Relaxed structures from a DFT study of these cases:
- interstitial F in NbB2 (P6/mmm)
- a neutral B vacancy in NbB2 (P6/mmm)
- F trapped at a vacancy of B in NbB2 (P6/mmm)
- a neutral Nb vacancy in NbB2 (P6/mmm)
- F trapped at a vacancy of Nb in NbB2 (P6/mmm)
- F migration by the interstitial mechanism in NbB2 (P6/mmm)

They can include metastable forms, forms that only their symmetry keeps from distorting, and reference structures, such as a clean host or a free molecule. Many lattices were held, and may come from another functional. Learned potentials proposed many of the starting structures, and made any amorphous part.

A supercell (128 B, 1 F and 64 Nb atoms), relaxed in r2SCAN:
193
Lattice="6.2285 -10.788 0 -6.2285 -10.788 0 0 0 -13.3528" pbc="T T T"
Nb -1.539 -18.886 -13.342
Nb -3.113 -16.181 -13.35
Nb -4.672 -13.464 -13.346
Nb -1.575 -8.098 -13.343
Nb -0.002 -5.393 -13.35
F -4.672 -9.881 -12.873
B 0.003 -17.983 -11.669
B -1.556 -17.08 -11.678
B 1.557 -17.081 -11.673
B -1.552 -15.28 -11.684
B 1.557 -15.279 -11.685
B -3.112 -14.386 -11.679
B -0.001 -14.385 -11.69
B 3.115 -14.385 -11.69
B -3.116 -12.583 -11.667
B 0.001 -12.585 -11.683
B 3.112 -12.585 -11.683
B -1.557 -11.686 -11.675
B 1.557 -11.684 -11.691
B 4.67 -11.686 -11.675
B -1.562 -9.889 -11.671
B 1.557 -9.894 -11.686
B 4.675 -9.889 -11.671
B 0.001 -8.992 -11.678
B 3.112 -8.992 -11.677
B -3.117 -7.194 -11.669
B -0.005 -7.194 -11.683
B 3.118 -7.194 -11.683
B -1.559 -6.292 -11.678
B 1.557 -6.295 -11.685
B -1.563 -4.492 -11.684
B 1.557 -4.488 -11.683
B -0.003 -3.598 -11.678
B 0 -1.795 -11.667
B -0.072 -19.735 -11.504
B -4.672 -11.771 -11.512
B -3.043 -8.948 -11.504
B -4.672 -9.886 -11.325
Nb 0.001 -16.176 -10.006
Nb 3.113 -16.176 -10.006
Nb -1.553 -13.485 -10.007
Nb 1.557 -13.484 -10.01
Nb 4.666 -13.485 -10.007
Nb 0.002 -10.792 -10.006
Nb 3.112 -10.792 -10.006
Nb -1.54 -8.078 -9.975
Nb 1.557 -8.085 -10.007
Nb 4.654 -8.078 -9.975
Nb 0.004 -5.396 -10.014
Nb 3.109 -5.396 -10.014
Nb 1.557 -2.716 -9.971
Nb 1.557 -18.855 -9.939
Nb -3.096 -10.8 -9.94
Nb 6.209 -10.8 -9.94
B -0.008 -19.773 -8.318
B -0.009 -17.967 -8.331
B -1.564 -17.074 -8.338
B 1.557 -17.066 -8.321
B -1.56 -15.283 -8.34
B 1.557 -15.276 -8.346
B -3.111 -14.394 -8.339
B 0.002 -14.384 -8.341
B 3.111 -14.384 -8.341
B -3.109 -12.597 -8.329
B 0.004 -12.588 -8.344
B 3.109 -12.588 -8.344
B -4.672 -11.695 -8.321
B -1.545 -11.695 -8.323
B 1.557 -11.689 -8.342
B 4.659 -11.696 -8.323
B -4.672 -9.889 -8.299
B -1.546 -9.886 -8.331
B 1.557 -9.887 -8.343
B 4.659 -9.886 -8.331
B -3.108 -8.985 -8.318
B 0.008 -8.988 -8.338
B 3.105 -8.988 -8.338
B -3.106 -7.179 -8.331
B 0.01 -7.184 -8.325
B 3.103 -7.184 -8.325
B -1.551 -6.286 -8.338
B 1.557 -6.293 -8.342
B -1.555 -4.495 -8.34
B 1.557 -4.506 -8.325
B -0.004 -3.606 -8.339
B -0.006 -1.809 -8.329
Nb 1.557 -18.874 -6.681
Nb 0 -16.178 -6.672
Nb 3.113 -16.178 -6.672
Nb -1.557 -13.488 -6.672
Nb 1.557 -13.484 -6.678
Nb -3.111 -10.787 -6.678
Nb 0 -10.791 -6.677
Nb 3.113 -10.791 -6.677
Nb 6.225 -10.787 -6.678
Nb -1.554 -8.088 -6.671
Nb 1.557 -8.084 -6.67
Nb 4.667 -8.088 -6.671
Nb 0.005 -5.395 -6.669
Nb 3.109 -5.396 -6.669
Nb -1.559 -2.7 -6.672
Nb 1.557 -2.704 -6.67
B -0.002 -19.777 -5.017
B -0.001 -17.977 -5.019
B -1.56 -17.082 -5.011
B 1.557 -17.079 -5.024
B -1.561 -15.284 -5.015
B 1.557 -15.281 -5.016
B -3.115 -14.387 -5.01
B -0.001 -14.384 -5.017
B 3.114 -14.384 -5.017
B -3.114 -12.586 -5.02
B 0.001 -12.585 -5.017
B 3.112 -12.585 -5.017
B -4.672 -11.688 -5.017
B -1.554 -11.689 -5.024
B 1.557 -11.686 -5.02
B 4.668 -11.688 -5.024
B -4.672 -9.888 -5.022
B -1.555 -9.888 -5.02
B 1.557 -9.883 -5.017
B 4.668 -9.888 -5.019
B -3.113 -8.989 -5.017
B 0.001 -8.988 -5.011
B 3.112 -8.988 -5.011
B -3.114 -7.19 -5.019
B 0.001 -7.191 -5.006
B 3.112 -7.191 -5.006
B -1.555 -6.294 -5.011
B 1.557 -6.294 -5.002
B -1.554 -4.495 -5.015
B 1.557 -4.497 -5.004
B 0 -3.599 -5.01
B -0.001 -1.798 -5.02
Nb 1.557 -18.86 -3.374
Nb -0.003 -16.173 -3.364
Nb 3.116 -16.173 -3.364
Nb -1.554 -13.491 -3.366
Nb 1.557 -13.486 -3.371
Nb -3.103 -10.797 -3.375
Nb 0.006 -10.789 -3.364
Nb 3.107 -10.789 -3.365
Nb 6.216 -10.797 -3.375
Nb -1.549 -8.084 -3.352
Nb 4.663 -8.084 -3.352
Nb -1.561 -2.703 -3.366
Nb 1.557 -2.71 -3.351
Nb 1.557 -8.084 -3.345
Nb 0.005 -5.397 -3.347
Nb 3.108 -5.397 -3.347
B -4.672 -9.886 -1.809
B 0.01 -19.783 -1.671
B -0.01 -17.964 -1.715
B -1.559 -17.079 -1.68
B 1.557 -17.035 -1.741
B -1.556 -15.281 -1.68
B 1.557 -15.261 -1.691
B -3.114 -14.388 -1.68
B 0 -14.383 -1.686
B 3.114 -14.383 -1.686
B -3.107 -12.601 -1.712
B 0.015 -12.595 -1.696
B 3.098 -12.595 -1.696
B -4.671 -11.676 -1.672
B -1.52 -11.709 -1.738
B 1.557 -11.689 -1.686
B 4.633 -11.709 -1.738
B -1.541 -9.887 -1.711
B 1.557 -9.892 -1.681
B 4.654 -9.887 -1.711
B -3.124 -8.995 -1.671
B 0.002 -8.989 -1.68
B 3.111 -8.989 -1.68
B -3.105 -7.176 -1.715
B -0.001 -7.191 -1.669
B 3.115 -7.191 -1.669
B -1.556 -6.291 -1.68
B 1.557 -6.293 -1.666
B -1.559 -4.493 -1.68
B 1.557 -4.493 -1.667
B -0.001 -3.6 -1.68
B -0.009 -1.813 -1.712
Nb 1.557 -18.628 -0.141
Nb -2.902 -10.917 -0.134
Nb 6.015 -10.917 -0.135
Nb 0.004 -16.181 -0.011
Nb 3.109 -16.181 -0.011
Nb -1.554 -13.485 -0.01
Nb 1.557 -13.482 -0.008
Nb 4.667 -13.485 -0.01
Nb 0 -10.793 -0.018
Nb 3.114 -10.793 -0.018
Nb 1.557 -8.093 -0.002

A supercell (127 B, 1 F and 64 Nb atoms), relaxed in r2SCAN:
192
Lattice="6.2285 -10.788 0 -6.2285 -10.788 0 0 0 -13.3528" pbc="T T T"
Nb -4.63 -13.516 -13.345
Nb 0.009 -10.79 -13.349
Nb 3.097 -10.775 -13.34
Nb -1.556 -8.095 -13.343
Nb 4.67 -8.086 -13.349
Nb 0.008 -5.42 -13.344
Nb -6.139 -10.665 -13.204
Nb -1.617 -2.839 -13.202
B 0.013 -19.752 -11.657
B 0.006 -17.97 -11.679
B -1.554 -17.077 -11.683
B 1.56 -17.082 -11.68
B -1.556 -15.283 -11.686
B 1.553 -15.292 -11.676
B -3.118 -14.382 -11.703
B -0.001 -14.388 -11.684
B 3.1 -14.408 -11.656
B -3.109 -12.582 -11.682
B 0.003 -12.589 -11.68
B 3.107 -12.59 -11.672
B -4.654 -11.691 -11.677
B -1.551 -11.686 -11.679
B 1.554 -11.689 -11.678
B 4.68 -11.692 -11.725
B -4.653 -9.871 -11.657
B -1.549 -9.887 -11.678
B 1.552 -9.885 -11.67
B 4.671 -9.879 -11.671
B -3.107 -8.982 -11.674
B 0.002 -8.991 -11.68
B 3.114 -8.984 -11.678
B -3.116 -7.191 -11.68
B 0.003 -7.201 -11.677
B 3.116 -7.191 -11.681
B -1.559 -6.305 -11.674
B 1.56 -6.3 -11.68
B -1.563 -4.522 -11.657
B 1.558 -4.504 -11.682
B 0.013 -3.609 -11.675
B 0.006 -1.802 -11.736
Nb -1.558 -18.871 -10.006
Nb -3.112 -16.18 -10.012
Nb -0.004 -16.18 -9.991
Nb -1.557 -13.487 -10.019
Nb 1.553 -13.487 -10.003
Nb -6.226 -10.785 -10.032
Nb -3.109 -10.786 -10.009
Nb -0.002 -10.785 -10.008
Nb 3.114 -10.787 -10.028
Nb -4.667 -8.085 -9.995
Nb -1.554 -8.094 -10.002
Nb 1.555 -8.089 -10.003
Nb -3.116 -5.4 -9.994
Nb 0.003 -5.403 -10.008
Nb -1.555 -2.698 -10.029
Nb 1.558 -2.698 -10.011
B 4.675 -11.688 -8.351
B 1.56 -9.89 -8.351
B -0.003 -19.787 -8.343
B -0.002 -17.982 -8.344
B -1.56 -17.078 -8.345
B 1.556 -17.081 -8.341
B -1.56 -15.28 -8.347
B 1.558 -15.278 -8.344
B -3.118 -14.38 -8.345
B -0.005 -14.383 -8.345
B 3.12 -14.376 -8.344
B -3.117 -12.586 -8.344
B -0.004 -12.586 -8.346
B 3.12 -12.586 -8.349
B -4.676 -11.685 -8.346
B -1.56 -11.687 -8.346
B 1.558 -11.686 -8.348
B -4.677 -9.895 -8.344
B -1.557 -9.888 -8.347
B 4.674 -9.892 -8.35
B -3.116 -8.992 -8.344
B -0.002 -8.988 -8.347
B 3.116 -8.992 -8.348
B -3.113 -7.192 -8.34
B -0.001 -7.191 -8.347
B 3.114 -7.188 -8.347
B -1.556 -6.289 -8.344
B 1.557 -6.289 -8.345
B -1.554 -4.486 -8.343
B 1.554 -4.491 -8.344
B -0.004 -3.592 -8.346
B -0.003 -1.796 -8.348
Nb -1.56 -18.868 -6.683
Nb 1.554 -18.879 -6.685
Nb -3.114 -16.173 -6.68
Nb -0.005 -16.178 -6.695
Nb -1.562 -13.487 -6.671
Nb 1.55 -13.487 -6.684
Nb -3.111 -10.786 -6.679
Nb -0.005 -10.782 -6.687
Nb 3.113 -10.786 -6.683
Nb 6.228 -10.785 -6.666
Nb -1.557 -8.092 -6.686
Nb 1.55 -8.087 -6.69
Nb -3.114 -5.392 -6.685
Nb -0.001 -5.399 -6.677
Nb -1.558 -2.696 -6.666
Nb 1.551 -2.694 -6.681
B 0.004 -19.772 -5.014
B 0.001 -17.973 -5.01
B -1.558 -17.074 -5.009
B 1.555 -17.08 -5.007
B -1.562 -15.28 -5.003
B 1.553 -15.287 -5.011
B -3.131 -14.375 -4.984
B -0.005 -14.386 -5.011
B 3.111 -14.389 -5.016
B -3.12 -12.58 -5.004
B -0.005 -12.588 -5.015
B 3.101 -12.58 -5.025
B -4.668 -11.687 -5.001
B -1.56 -11.686 -5.016
B 1.541 -11.686 -5.032
B 4.664 -11.682 -5.019
B -4.663 -9.881 -5.02
B -1.556 -9.885 -5.021
B 1.542 -9.88 -5.033
B 4.661 -9.878 -5.026
B -3.114 -8.984 -5.015
B -0.005 -8.986 -5.019
B 3.105 -8.974 -5.032
B -3.118 -7.189 -5.01
B -0.002 -7.195 -5.021
B 3.111 -7.184 -5.015
B -1.563 -6.298 -5.013
B 1.555 -6.292 -5.015
B -1.559 -4.507 -5.019
B 1.551 -4.494 -5.004
B 0.003 -3.599 -5.001
B -0.001 -1.799 -4.968
Nb 4.62 -13.538 -3.451
Nb 0.021 -21.508 -3.448
Nb -0.005 -10.787 -3.355
Nb 3.066 -10.756 -3.439
Nb -1.555 -8.093 -3.354
Nb -0.002 -5.411 -3.357
Nb -0.002 -16.178 -3.336
Nb -1.556 -13.483 -3.34
Nb 1.547 -13.488 -3.343
Nb -3.102 -10.775 -3.349
Nb -4.667 -8.088 -3.321
Nb 1.552 -8.088 -3.348
Nb 4.666 -8.083 -3.349
Nb -3.115 -5.397 -3.323
Nb 3.114 -5.396 -3.335
Nb 1.556 -2.699 -3.306
B 4.428 -11.544 -1.773
B -0.005 -19.8 -1.675
B 0 -17.988 -1.673
B -1.556 -17.085 -1.67
B 1.562 -17.083 -1.669
B -1.556 -15.284 -1.671
B 1.565 -15.28 -1.673
B -3.114 -14.383 -1.67
B 0.003 -14.381 -1.67
B 3.133 -14.365 -1.674
B -3.096 -12.583 -1.667
B 0.001 -12.587 -1.673
B 3.082 -12.572 -1.682
B -1.541 -11.684 -1.673
B 1.538 -11.683 -1.682
B -4.556 -11.647 -1.699
B -4.678 -9.912 -1.673
B -1.555 -9.89 -1.673
B 1.556 -9.889 -1.684
B 4.646 -9.869 -1.681
B -3.109 -8.985 -1.672
B 0 -8.992 -1.674
B 3.104 -8.976 -1.682
B -3.115 -7.192 -1.67
B 0.001 -7.193 -1.673
B 3.117 -7.194 -1.673
B -1.56 -6.302 -1.671
B 1.563 -6.31 -1.673
B -1.541 -4.478 -1.673
B 1.564 -4.515 -1.668
B 0.025 -3.723 -1.695
F -0.62 -1.452 -1.279
Nb 0.005 -16.183 -0.004
Nb -1.551 -13.484 -0.002
Nb 1.552 -13.488 0
Nb -3.092 -10.782 -0.001
Nb -4.668 -8.093 -0.017
Nb 1.562 -8.101 -0.001
Nb -3.111 -5.398 -0.014
Nb 3.117 -5.402 -0.007

A supercell (127 B, 1 F and 64 Nb atoms), relaxed in r2SCAN:
192
Lattice="6.2285 -10.788 0 -6.2285 -10.788 0 0 0 -13.3528" pbc="T T T"
Nb -1.56 -18.871 -13.35
Nb -1.551 -13.487 -13.35
Nb 3.117 -5.399 -13.35
Nb 1.559 -18.871 -13.35
Nb -4.667 -13.489 -13.35
Nb 1.549 -13.487 -13.35
Nb -3.075 -10.763 -13.305
Nb -0.001 -10.785 -13.338
Nb 3.074 -10.763 -13.306
Nb 6.228 -10.786 -13.35
Nb -1.552 -8.095 -13.337
Nb 1.551 -8.095 -13.337
Nb -3.118 -5.399 -13.349
Nb -0.001 -5.441 -13.308
B -0.001 -19.791 -11.698
B -0.001 -17.98 -11.686
B -1.555 -17.081 -11.684
B 1.554 -17.081 -11.684
B -1.559 -15.283 -11.686
B 1.557 -15.283 -11.686
B -3.126 -14.378 -11.698
B -0.001 -14.387 -11.683
B 3.125 -14.378 -11.698
B -3.112 -12.581 -11.682
B -0.001 -12.586 -11.677
B 3.112 -12.581 -11.682
B -4.669 -11.685 -11.688
B -1.549 -11.687 -11.669
B 1.548 -11.687 -11.669
B 4.668 -11.685 -11.688
B -4.667 -9.888 -11.682
B -1.546 -9.882 -11.658
B 1.546 -9.882 -11.658
B 4.665 -9.888 -11.681
B -3.111 -8.982 -11.669
B -0.001 -8.989 -11.67
B 3.11 -8.982 -11.669
B -3.114 -7.192 -11.676
B -0.001 -7.204 -11.657
B 3.113 -7.191 -11.676
B -1.562 -6.3 -11.671
B 1.561 -6.3 -11.671
B -1.554 -4.501 -11.681
B 1.553 -4.501 -11.681
B -0.001 -3.6 -11.69
B -0.001 -1.8 -11.724
Nb 1.556 -18.878 -10.017
Nb -3.113 -16.18 -10.017
Nb 0 -16.181 -10
Nb 3.112 -16.18 -10.017
Nb -1.559 -13.488 -10.019
Nb 1.558 -13.488 -10.02
Nb -3.112 -10.787 -10.017
Nb 0 -10.783 -9.997
Nb 3.111 -10.787 -10.017
Nb -1.554 -8.092 -10.002
Nb 1.553 -8.092 -10.002
Nb 4.672 -8.09 -10.016
Nb -0.001 -5.4 -10.016
Nb -1.555 -2.695 -10.019
Nb 1.555 -2.695 -10.021
Nb 0 0 -10.026
B 0 -19.781 -8.358
B -1.559 -17.083 -8.35
B 1.559 -17.083 -8.35
B -3.115 -14.382 -8.357
B 0 -14.383 -8.352
B 3.114 -14.383 -8.357
B -3.115 -12.586 -8.353
B 0 -12.585 -8.352
B 3.114 -12.586 -8.353
B -4.671 -11.687 -8.352
B 4.671 -11.687 -8.352
B -4.672 -9.89 -8.353
B 4.672 -9.889 -8.353
B -1.557 -4.494 -8.353
B 1.557 -4.494 -8.353
B 0 -3.596 -8.353
B 0 -1.797 -8.358
B 0 -17.982 -8.348
B -1.558 -15.281 -8.35
B 1.558 -15.281 -8.349
B -1.559 -11.688 -8.346
B 1.558 -11.688 -8.346
B -1.558 -9.889 -8.339
B 1.557 -9.889 -8.339
B -3.116 -8.991 -8.345
B 0 -8.989 -8.341
B 3.115 -8.991 -8.345
B -3.114 -7.191 -8.348
B 0 -7.192 -8.338
B 3.113 -7.191 -8.349
B -1.558 -6.291 -8.345
B 1.557 -6.291 -8.345
Nb 0 -21.568 -6.701
Nb 0 -16.184 -6.702
Nb 3.112 -16.183 -6.686
Nb -1.555 -13.486 -6.685
Nb 1.555 -13.486 -6.684
Nb -3.109 -10.782 -6.681
Nb 0 -10.785 -6.68
Nb 3.109 -10.782 -6.682
Nb -4.67 -8.086 -6.684
Nb -1.557 -8.093 -6.678
Nb 1.556 -8.093 -6.678
Nb 4.669 -8.087 -6.685
Nb 0 -5.404 -6.687
Nb 3.116 -5.395 -6.686
Nb -1.559 -2.701 -6.702
Nb 1.559 -2.701 -6.7
B 0 -1.797 -5.079
B 0 -19.75 -5.042
B 0 -17.967 -5.019
B -1.555 -17.081 -5.013
B 1.555 -17.081 -5.013
B -1.547 -15.29 -5.022
B 1.547 -15.289 -5.021
B -3.093 -14.398 -5.038
B 0 -14.386 -5.01
B 3.095 -14.397 -5.035
B -3.114 -12.588 -5.02
B 0 -12.59 -5.01
B 3.114 -12.588 -5.019
B -4.687 -11.695 -4.987
B -1.559 -11.688 -5.011
B 1.559 -11.688 -5.011
B 4.686 -11.696 -4.986
B -4.671 -9.885 -5.024
B -1.556 -9.889 -5.01
B 1.556 -9.889 -5.01
B 4.671 -9.886 -5.023
B -3.116 -8.99 -5.009
B 0 -8.99 -5.008
B 3.115 -8.991 -5.009
B -3.117 -7.19 -5.011
B 0 -7.192 -5.008
B 3.117 -7.19 -5.011
B -1.558 -6.292 -5.011
B 1.557 -6.292 -5.011
B -1.559 -4.496 -5.019
B 1.559 -4.496 -5.02
B 0 -3.579 -4.987
Nb 0 -21.403 -3.414
Nb -4.527 -13.578 -3.407
Nb 4.527 -13.577 -3.4
Nb -0.001 -16.183 -3.337
Nb -1.562 -13.485 -3.343
Nb 1.561 -13.485 -3.343
Nb -3.118 -10.788 -3.326
Nb 0 -10.79 -3.342
Nb 3.117 -10.788 -3.325
Nb -4.675 -8.097 -3.338
Nb -1.559 -8.092 -3.342
Nb 1.558 -8.092 -3.343
Nb 4.674 -8.097 -3.337
Nb -3.113 -5.393 -3.34
Nb -0.001 -5.392 -3.33
Nb 3.112 -5.393 -3.34
F 0.003 -1.789 -2.604
B -0.001 -19.773 -1.658
B 0 -17.979 -1.666
B -1.56 -17.082 -1.674
B 1.559 -17.082 -1.674
B -1.558 -15.283 -1.665
B 1.556 -15.283 -1.665
B -3.112 -14.387 -1.66
B -0.001 -14.38 -1.676
B 3.11 -14.387 -1.659
B -3.112 -12.579 -1.657
B -0.001 -12.589 -1.667
B 3.109 -12.579 -1.655
B -1.543 -11.687 -1.661
B 1.542 -11.687 -1.661
B -4.664 -9.891 -1.655
B -1.558 -9.888 -1.665
B 1.556 -9.888 -1.665
B 4.663 -9.891 -1.655
B -3.108 -8.978 -1.66
B 0 -8.992 -1.667
B 3.106 -8.978 -1.66
B -3.118 -7.192 -1.667
B 0 -7.195 -1.666
B 3.117 -7.192 -1.667
B -1.565 -6.31 -1.661
B 1.564 -6.309 -1.661
B -1.556 -4.506 -1.652
B 1.553 -4.505 -1.654
B -4.519 -11.598 -1.508
B 4.518 -11.6 -1.51
B -0.001 -3.775 -1.52
Nb -0.001 -16.18 0
Nb 4.666 -13.489 0.001

A supercell (128 B, 1 F and 63 Nb atoms), relaxed in r2SCAN:
192
Lattice="6.2285 -10.788 0 -6.2285 -10.788 0 0 0 -13.3528" pbc="T T T"
Nb -4.655 -8.086 -13.349
Nb -3.115 -5.394 -13.349
Nb -0.002 -5.39 -13.349
Nb -1.558 -2.712 -13.345
B -0.002 -19.782 -11.682
B -0.002 -17.99 -11.687
B -1.557 -17.092 -11.69
B 1.555 -17.081 -11.678
B -1.559 -15.284 -11.687
B 1.556 -15.283 -11.685
B -3.112 -14.383 -11.68
B -0.002 -14.384 -11.688
B 3.111 -14.382 -11.676
B -3.122 -12.582 -11.681
B 0.001 -12.585 -11.684
B 3.121 -12.58 -11.684
B -4.682 -11.68 -11.688
B -1.558 -11.686 -11.681
B 1.566 -11.681 -11.69
B 4.673 -11.683 -11.682
B -4.688 -9.895 -11.694
B -1.559 -9.891 -11.68
B 1.562 -9.89 -11.688
B 4.672 -9.891 -11.676
B -3.122 -8.994 -11.679
B 0 -8.99 -11.682
B 3.123 -8.995 -11.688
B -3.112 -7.193 -11.673
B -0.003 -7.191 -11.684
B 3.115 -7.197 -11.686
B -1.558 -6.293 -11.682
B 1.558 -6.293 -11.686
B -1.556 -4.496 -11.673
B 1.556 -4.493 -11.68
B 0 -3.586 -11.68
B -0.003 -1.78 -11.696
Nb -0.001 -16.19 -10.021
Nb 3.112 -16.181 -10.009
Nb -1.559 -13.485 -10.009
Nb 1.56 -13.483 -10.019
Nb -3.106 -10.788 -10.004
Nb 0 -10.786 -10.009
Nb 3.104 -10.788 -9.988
Nb 6.224 -10.785 -10.006
Nb -4.667 -8.084 -10.006
Nb -1.56 -8.093 -10.011
Nb 1.559 -8.091 -10.019
Nb 4.665 -8.082 -9.989
Nb 0.002 -5.389 -10.016
Nb 3.113 -5.395 -10.013
Nb -1.562 -2.704 -10.005
Nb 1.561 -2.704 -10.006
B 0 -19.776 -8.341
B 0 -17.978 -8.347
B -1.559 -17.079 -8.341
B 1.556 -17.08 -8.344
B -1.558 -15.283 -8.346
B 1.556 -15.281 -8.346
B -3.114 -14.386 -8.344
B 0.001 -14.386 -8.342
B 3.113 -14.384 -8.344
B -3.114 -12.586 -8.348
B 0 -12.585 -8.345
B 3.112 -12.589 -8.346
B -4.671 -11.687 -8.345
B -1.556 -11.688 -8.344
B 1.554 -11.688 -8.341
B 4.671 -11.688 -8.343
B -4.672 -9.888 -8.346
B -1.555 -9.888 -8.344
B 1.554 -9.886 -8.343
B 4.67 -9.888 -8.341
B -3.114 -8.989 -8.349
B 0.001 -8.991 -8.345
B 3.111 -8.987 -8.346
B -3.115 -7.19 -8.343
B 0 -7.191 -8.343
B 3.111 -7.19 -8.343
B -1.558 -6.292 -8.349
B 1.558 -6.294 -8.346
B -1.558 -4.495 -8.343
B 1.558 -4.496 -8.344
B 0 -3.597 -8.35
B -0.001 -1.8 -8.344
Nb -1.557 -18.877 -6.677
Nb 1.554 -18.875 -6.673
Nb 0 -16.182 -6.673
Nb -1.557 -13.486 -6.685
Nb 1.555 -13.485 -6.675
Nb -3.114 -10.786 -6.675
Nb 0.002 -10.789 -6.673
Nb 3.116 -10.787 -6.679
Nb 6.227 -10.788 -6.677
Nb -1.558 -8.089 -6.678
Nb 1.554 -8.087 -6.672
Nb -3.115 -5.395 -6.679
Nb -0.001 -5.392 -6.677
Nb 3.115 -5.395 -6.673
Nb -1.559 -2.698 -6.672
Nb 1.558 -2.701 -6.676
B -0.003 -19.776 -5.001
B 0.001 -17.982 -5.003
B -1.558 -17.091 -4.993
B 1.558 -17.081 -5.011
B -1.557 -15.286 -5.005
B 1.557 -15.283 -5.007
B -3.111 -14.387 -5.012
B 0.001 -14.385 -5.007
B 3.114 -14.386 -5.011
B -3.113 -12.587 -5.007
B 0.003 -12.585 -5.006
B 3.116 -12.587 -5.005
B -4.675 -11.684 -5.001
B -1.553 -11.69 -5.012
B 1.565 -11.681 -4.993
B 4.67 -11.684 -4.999
B -4.674 -9.887 -5.006
B -1.555 -9.887 -5.013
B 1.555 -9.883 -5.009
B 4.669 -9.888 -4.971
B -3.113 -8.988 -5.008
B -0.002 -8.989 -5.011
B 3.112 -8.988 -4.999
B -3.114 -7.189 -5.012
B -0.005 -7.189 -5.017
B 3.11 -7.192 -5.009
B -1.559 -6.292 -5.011
B 1.556 -6.292 -5.009
B -1.559 -4.496 -5.013
B 1.558 -4.497 -5.013
B 0 -3.597 -5.006
B -0.002 -1.798 -5.009
Nb -4.661 -13.499 -3.357
Nb -3.096 -10.788 -3.359
Nb -4.662 -8.085 -3.356
Nb -1.557 -2.706 -3.354
Nb 0.004 -16.186 -3.335
Nb 3.114 -16.18 -3.347
Nb -1.557 -13.486 -3.339
Nb 1.561 -13.488 -3.338
Nb -0.006 -10.785 -3.347
Nb 3.094 -10.784 -3.346
Nb -1.561 -8.09 -3.345
Nb 1.55 -8.085 -3.347
Nb 4.656 -8.079 -3.344
Nb -0.002 -5.388 -3.346
Nb 3.109 -5.39 -3.342
Nb 0.001 -0.001 -3.328
B 0.03 -19.773 -1.681
B -0.007 -17.994 -1.671
B -1.56 -17.082 -1.678
B 1.555 -17.083 -1.674
B -1.558 -15.286 -1.671
B 1.558 -15.283 -1.67
B -3.113 -14.383 -1.679
B 0.001 -14.384 -1.669
B 3.114 -14.381 -1.674
B -3.118 -12.584 -1.678
B 0.002 -12.584 -1.673
B 3.122 -12.573 -1.671
B -4.668 -11.69 -1.674
B -1.557 -11.685 -1.677
B 1.557 -11.682 -1.678
B 4.682 -11.714 -1.683
B -4.639 -9.89 -1.683
B -1.556 -9.889 -1.678
B 1.553 -9.882 -1.68
B -3.106 -8.991 -1.678
B -0.008 -8.988 -1.674
B 3.076 -8.967 -1.694
B -3.112 -7.191 -1.679
B -0.002 -7.189 -1.67
B 3.104 -7.194 -1.682
B -1.559 -6.292 -1.671
B 1.552 -6.287 -1.671
B -1.557 -4.496 -1.677
B 1.556 -4.497 -1.678
B 0.004 -3.603 -1.677
B 0.017 -1.827 -1.682
B 5.323 -10.267 -0.935
Nb 0.002 -16.185 -0.003
Nb -4.673 -13.479 0
Nb -1.56 -13.483 -0.004
Nb 1.559 -13.486 0.001
Nb -3.12 -10.786 -0.001
Nb -0.008 -10.784 -0.004
Nb 3.138 -10.773 -0.04
F 6.223 -10.785 -0.037
Nb -1.558 -8.091 0.001
Nb 1.557 -8.091 -0.004
Nb 4.669 -8.125 -0.046
Nb 3.107 -5.389 -0.005
